DFT results

1. ordered Mg0.25Zn0.75O in Amm2, orthorhombic: rigid-ion Morse (force field) average volume per atom 12.3 Å³ per atom
2. WSSe, sheet, -1% biaxial strain in its plane: Stillinger-Weber (force field) (remark: without LO-TO splitting) top zone-centre optical mode 482 cm-1